{"compound": "tetragonal GeO2(100)/orthorhombic SiS2(010)", "method": "r²SCAN+rVV10 with HSE06 band edges", "valence band offset of the film with respect to the substrate [eV]": -2.59, "conduction band offset of the film with respect to the substrate [eV]": -2.72}
{"compound": "P-3m1 BaMg2Sb2(10-11) on Pmn21 Te2SO7(010)", "method": "r²SCAN+rVV10 with HSE06 band edges", "valence band offset of the film with respect to the substrate [eV]": 4.54, "conduction band offset of the film with respect to the substrate [eV]": 0.880}
{"compound": "monoclinic NiPS3(001)/hexagonal WSe2(0001)", "method": "r²SCAN+rVV10 with HSE06 band edges", "valence band offset of the film with respect to the substrate [eV]": -1.71, "conduction band offset of the film with respect to the substrate [eV]": -0.132}
{"compound": "monoclinic Cu2SiS3(010)/cubic BaSnO3(110)", "method": "r²SCAN+rVV10 with HSE06 band edges", "valence band offset of the film with respect to the substrate [eV]": 2.35, "conduction band offset of the film with respect to the substrate [eV]": 2.28}
{"compound": "hexagonal CdS(11-20)/wurtz-stannite AgCd2GaS4(100), coincidence cell 2", "method": "r²SCAN+rVV10 with HSE06 band edges", "valence band offset of the film with respect to the substrate [eV]": -0.192, "conduction band offset of the film with respect to the substrate [eV]": -0.227}
{"compound": "hexagonal SrP(10-10)/rhombohedral NaHoS2(10-14)", "method": "r²SCAN+rVV10 with HSE06 band edges", "remark": "4f levels left out", "valence band offset of the film with respect to the substrate [eV]": 1.63, "conduction band offset of the film with respect to the substrate [eV]": -0.342}
{"compound": "scheelite-type CaZnF4(101)/hexagonal BN(0001)", "method": "r²SCAN+rVV10 with HSE06 band edges", "valence band offset of the film with respect to the substrate [eV]": -2.84, "conduction band offset of the film with respect to the substrate [eV]": -0.533}
{"compound": "cubic HgF2(111)/monoclinic GeS2(001)", "method": "r²SCAN+rVV10 with HSE06 band edges", "valence band offset of the film with respect to the substrate [eV]": -1.16, "conduction band offset of the film with respect to the substrate [eV]": -2.14}